Computed values

[DFT (PBE)] ErAuAl (F-43m): ρ_calc = 8.953 g/cm3, average nearest-neighbor distance = 2.867 Å, unit-cell edge length a = 6.621 Å, ⟨d⟩ from the Er site to its 4 NNs = 2.867 Å
[SevenNet-0 (machine-learned potential)] RhPtAl2 (P4/mmm) (remark: doubtful: it relaxed to a cell whose proportions differ from the given one's by over 8%): cell volume per atom = 14.0 Å³/atom
[DFT (PBEsol)] Zr5HfCN5 (P3m1): unit-cell edge length a = 3.232 Å, c = 15.78 Å, ρ_calc = 8.340 g/cm3, average nearest-neighbor distance = 2.275 Å, distance from hafnium to the closest atom in its first coordination shell = 2.261 Å, longest Hf bond length in the first coordination shell = 2.288 Å
[SCAN] MnFe4 (I4/mmm), -2% biaxial strain in the (001) plane: net magnetic moment μ = 2.55 μB per atom
[DFT (PBEsol)] NiZnSn2 (P-3m1): total DOS at the Fermi energy = 0.376 states/eV per atom, mean Fermi velocity ⟨vF⟩ = 9.049 10⁵ m/s, modulus of rigidity (Hill average) = 39.94 GPa, Hill-averaged Young's modulus = 104.1 GPa, elastic modulus C11 = 137.5 GPa, elastic modulus C12 = 70.82 GPa
[BLYP] TiCoAl2 (P3m1): net magnetic moment μ = 0.14 μB per atom
[DFT (PBEsol)] ZnAl2O4 spinel (Fd-3m): Poisson's ratio (Voigt–Reuss–Hill average) = 0.281, vL (polycrystal) = 8.602 km/s, aggregate shear-wave velocity VS = 4.749 km/s, θD^el = 745.0 K
[r2SCAN meta-GGA] platinum disulfide (PtS2), sheet, +4% biaxial strain in its plane: computed minimum direct energy gap = 1.818 eV